Calculated properties

We ran DFT (PBEsol) on the (001) surface of Pu2Pt (space group Pnma) (13.8 Å film) and found that its magnetic moment is 3.87 μB per atom.

We ran DFT (PBEsol) on the (001) surface of tetragonal Mo4AlS8 (space group No. 119) (9.7 Å film) and found that its magnetic moment is 0.04 μB per atom.

When Rb2TiF5 (space group Immm) is calculated with HSEsol, the magnetic moment is 0.12 μB per atom.

When the (100) surface of tetragonal Fe7Si (space group No. 139) (3.9 Å film) is calculated with DFT (r2SCAN), the magnetic moment is 2.30 μB per atom.

When the (110) surface of orthorhombic TiVO4 (space group No. 51) (5.3 Å film) is calculated with WC, the magnetic moment is 0.15 μB per atom.

We ran BEEF-vdW on tetragonal GdFeSi (space group No. 129) and found that its magnetic moment is 2.48 μB per atom. When it is measured, the saturation moment per atom is 2.37 μB (PbFCl type).

We ran hybrid DFT (HSE06) on InCdTiCl6 (space group P312) and found that its magnetic moment is 0.11 μB per atom.

When a (001) slab of Co2PtNi2 (about 8 Å thick ({110} on the underlying tetragonal axes)) is calculated with DFT (PBEsol), the magnetic moment is 1.11 μB per atom.